- ordered Sn<sub>0.25</sub>Si<sub>0.75</sub> [P-4m2], +3.6% shear strain between [100] and [001]: DFT (PBE) strain energy per atom 5.426 meV atom⁻¹, shear stress component 2.020 GPa
- TaWSSe3 [P3m1], +1.5% biaxial strain in the (0001) plane, other dimensions held: r²SCAN+rVV10 electronic density of states near the Fermi level (within about 0.2 eV) 0.405 states/eV per atom, strain energy per atom 6.979 meV atom⁻¹, average in-plane stress (tensile positive) 3.551 GPa
- kappa-Fe<sub>3</sub>AlC [Pm-3m], +1.5% uniaxial strain along [001]: r2SCAN meta-GGA electronic density of states near the Fermi level (within about 0.2 eV) 0.727 states/eV per atom, electron spin polarization in an energy window around E<sub>F</sub> -27.06 %, maximum local spin moment 1.996 μ_B
- ordered Cd<sub>0.5</sub>Hg<sub>0.5</sub>ClBr [P2<sub>1</sub>/m], P21/m order with 67% unlike pairs: PET-OMAD-S+D3(BJ) (machine-learned potential) cell volume per atom 26 A^3/atom
- ScAl<sub>2</sub>N<sub>3</sub> [P6<sub>3</sub>mc], on the lattice of GaAl2N3: DFT (PBEsol) lowest optical phonon frequency at Γ (imaginary shown as negative) 59.75 cm-1, average high-frequency dielectric constant 5.517, n<sub>avg</sub> (long-wavelength limit, mean over directions) 2.349, refractive index difference n<sub>e</sub> − n<sub>o</sub> -0.014
- MnCoNi [P3m1], +3% biaxial strain in the (0001) plane, other dimensions held: DFT (PBEsol) electronic density of states near the Fermi level (within about 0.2 eV) 1.507 states/eV per atom, mean Fermi velocity ⟨v<sub>F</sub>⟩ 2.558 10⁵ m/s, electron spin polarization in an energy window around E<sub>F</sub> 3.35 %, maximum local spin moment 1.022 μ_B, average in-plane stress (tensile positive) 16.25 GPa
- Sn4GeSTe4 [R3m], +3% biaxial strain in the (11-20) plane: DFT (PBE) cell length a 4.463 Å, unit-cell edge length c 56.85 Å, mass per unit volume 5.673 g/cm^3, ⟨d<sub>NN</sub>⟩ 2.972 Å, distance from sulfur to the closest atom in its first coordination shell 2.813 Å, largest S–ligand distance in the first coordination shell 3.438 Å
- Ga<sub>2</sub>NAs [R3m]: DFT (PBEsol) electronic density of states near the Fermi level (within about 0.2 eV) 0.140 states/eV per atom
- TiMoSe<sub>2</sub>Te<sub>2</sub> [P-6m2], -1.6% biaxial strain in the (0001) plane: DFT-LDA electronic density of states near the Fermi level (within about 0.2 eV) 0.631 states/eV per atom
- Ag<sub>2</sub>HfWS<sub>6</sub> [R3]: DFT (PBE) (remark: doubtful: the gap is so narrow that the bands may be inverted) effective mass of electrons 0.52 m0
- Sn4Se3STe4, sheet, +2% biaxial strain in its plane: DFT (PBE) (remark: doubtful) WF 5.6 eV
- ThCr2Si2-type LaCo<sub>2</sub>P<sub>2</sub>: DFT (PBEsol) cell volume per atom 15 A^3/atom
- TiCoSi [P-62m], +0.5% biaxial strain in the (0001) plane: SevenNet-0 (machine-learned potential) cell volume per atom 13 A^3/atom
- CaPbSn<sub>2</sub>O<sub>6</sub> [P4/mmm], at 15 GPa: DFT (PBEsol) cell volume per atom 12 A^3/atom
- SiS2 [Pa-3]: PBE+D3(BJ) incompressibility 112 GPa
- ordered CaSe<sub>0.5</sub>Te<sub>0.5</sub> [P-6m2]: DFT-LDA enthalpy of formation -1.9 eV atom⁻¹
- LiBVO4 [Pnma]: r2SCAN meta-GGA magnetization M 0.1 Bohr magnetons per atom
- ordered In<sub>0.5</sub>Al<sub>0.5</sub>P [R3m], -2.4% uniaxial strain along [11-20]: r2SCAN meta-GGA strain averaged over the two transverse directions 0.616 %
- tetragonal calcium titanate perovskite, -3% uniaxial strain along [110], other dimensions held: GLLB-SC direction-averaged hole mass m<sub>h</sub> (harmonic mean) 0.811 m0
- B20 MnSi [P213], +0.8% uniaxial strain along [111]: DFT-LDA electronic density of states near the Fermi level (within about 0.2 eV) 0.664 states/eV per atom, electron spin polarization in an energy window around E<sub>F</sub> -41.67 %, maximum local spin moment 1.078 μ_B; vs observed: unstrained MnSi (cubic B20, P213): ordered moment = 0.4 μB (for Mn, helimagnetic ordered state)
- La2Cl3Br3 [Pm], +1.8% shear strain between [010] and [001]: DFT (PBEsol) (remark: doubtful) effective mass of electrons 3.92 m0
- Al<sub>3</sub>Co [Pm-3m]: r2SCAN meta-GGA (remark: doubtful) mean Fermi velocity ⟨v<sub>F</sub>⟩ 5.816 10⁵ m/s
- lead(II) iodide, two-dimensional structure: DFT (PBEsol) lowest optical phonon frequency at Γ (imaginary shown as negative) 63.44 cm-1
- TaWMo<sub>2</sub> [P2/m], +2% biaxial strain in the (001) plane: r2SCAN meta-GGA calculated band gap 0.0 eV
- ordered InTe<sub>0.5</sub>Se<sub>0.5</sub> [R3m]: PBE+D3(BJ) polycrystalline shear modulus in the Voigt-Reuss-Hill approximation 13.32 GPa, Young's modulus (Voigt–Reuss–Hill average) 33.96 GPa, single-crystal elastic constant C11 54.79 GPa, single-crystal elastic constant C12 16.45 GPa, single-crystal elastic constant C13 14.57 GPa, single-crystal elastic constant C33 32.80 GPa
- BiWVO<sub>6</sub> [C2/m]: r2SCAN meta-GGA calculated band gap on the k-point mesh, which may exceed the true gap (0 if below 0.1 eV) 0.32 eV
- LaNiGa<sub>2</sub> [Cmmm], at 12 GPa: LAK cell volume per atom 19 A^3/atom
- WMn<sub>3</sub>Co<sub>4</sub>P<sub>4</sub> [Pm], +2.25% biaxial strain in the (100) plane, other dimensions held: DFT (PBE) magnetization M 0.9 Bohr magnetons per atom
- NiCu [Pm-3m]: DFT-LDA mean Fermi velocity ⟨v<sub>F</sub>⟩ 2.065 10⁵ m/s, maximum local spin moment 0.000 μ_B
- calcium sulfate [F-43m], at 3 GPa: revPBE calculated minimum direct band gap 5.498 eV
- LiCaHfNbO<sub>6</sub> [F-43m]: MACE-MPA-0 (machine-learned potential) cell volume per atom 13 A^3/atom
- ordered CuIn<sub>0.5</sub>Al<sub>0.5</sub>O<sub>2</sub> [P-3m1]: DFT (PBEsol) (remark: doubtful) direction-averaged hole mass m<sub>h</sub> (harmonic mean) 3.175 m0